Calculated properties

Bi1 Co1 O6 Sr2 in I4/m
functional: PBEsol
mean density of states in a window of roughly ±0.2 eV centred on EF: 0.589 states/eV per atom
spin polarization around the Fermi energy: -69.20 %
highest spin magnetic moment among all atomic sites: 1.012 μ_B

Co1 Cu2 La2 Ni1 Si4 in P4mm
functional: WC
remark: doubtful
mean density of states in a window of roughly ±0.2 eV centred on EF: 0.547 states/eV per atom

Ba2RuFeO6 in Fm-3m, +1.5% uniaxial strain along [111]
functional: r²SCAN
volume: 13 Å^3/atom

γ-TiAl in P4/mmm
functional: EAM (force field)
volume: 17 Å^3/atom

Nb2Co2GaBi in I-42d
functional: PBEsol
remark: doubtful
static dielectric constant ε0: 36

Co1 Ni1 Si2 Zr1 in F222
functional: PBEsol
calculated band-gap energy: 0.0 eV

Co6Fe3Al2In in Immm, -2.25% uniaxial strain along [100]
functional: SevenNet-0 (machine-learned potential)
volume: 12 Å^3/atom

Cr8 Ir1 in I4/mmm
functional: vdW-DF-cx
mean density of states in a window of roughly ±0.2 eV centred on EF: 1.013 states/eV per atom

kyanite (Al2SiO5), uniaxial ε_[010] = +3%, ε⊥ = 0
functional: GW (G0W0@HSE06)
calculated lowest direct band-gap energy E_dir: 8.948 eV
lab value: unstrained Al2SiO5 (kyanite, P-1): band gap 9.4 eV (300 K, normal-incidence specular reflectance)

Zr3TiNb2Ge4 in Amm2, +6.75% shear strain between [001] and [010]
functional: r²SCAN
nearest-neighbor distance averaged over all atoms: 2.628 Å
minimum first-shell distance around Zr: 2.710 Å
longest Zr–X distance (X = first-shell neighbor): 2.886 Å

La1 S4 V1 in I41/a
functional: optPBE-vdW
volume: 24 Å^3/atom

C1 Cu1 N1 O1 in P21/m, (001)-plane biaxial strain: +1.5%
functional: evGW@r2SCAN
calculated lowest direct band-gap energy E_dir: 5.830 eV

Co1 Si2 Ta2 in P4/mbm
functional: HSE06
mean density of states in a window of roughly ±0.2 eV centred on EF: 0.392 states/eV per atom

Nb6AlGaC2 in Amm2, +3% biaxial strain in the (010) plane
functional: r²SCAN
cell length a: 8.721 Å
b-axis lattice constant: 3.164 Å
cell length c: 11.13 Å
volumetric mass density: 7.330 g/cm^3
nearest-neighbor distance averaged over all atoms: 2.307 Å
minimum first-shell distance around Nb: 2.189 Å

C3 Ge1 Si3 Sn1 in P3m1, uniaxial [0001] strain of -2%
functional: PBEsol
volume: 14 Å^3/atom

Al3 Co3 Li3 Nb2 Ta1 in P1
functional: HISS
remark: doubtful: it includes the strain energy of another functional's geometry
E − E(Imm2 order, 100% unlike pairs): 171.0 meV/atom